Simulation summary

| formula | case | method | remark | interatomic Cl-Zn distance in the activated complex (bond made by the reaction) [Å] | interatomic H-F distance in the activated complex (bond made by the reaction) [Å] | H-Cl separation at the saddle point (bond broken in the reaction) [Å] | F-Zn interatomic distance at the saddle point, shorter of two bonds the reaction breaks [Å] | F–Zn distance at the saddle point, longer of two bonds broken by the reaction [Å] | ω_imag at the TS, lower bound on its absolute value [cm-1] |
|---|---|---|---|---|---|---|---|---|---|
| (10-10) surface of fluorinated wurtzite-type ZnO, 11.9 F atoms/nm² | ligand transfer F* + HCl → Cl* + HF, which hands Cl to a top Zn atom (originally bonded to 4 F and 1 O), simulation cell with a 1.34 nm² cross-section parallel to the surface | r²SCAN+rVV10 | the surface is metastable, as it has a lower form | 2.61 | 1.32 | 1.42 | 2.01 | 2.17 | 145 |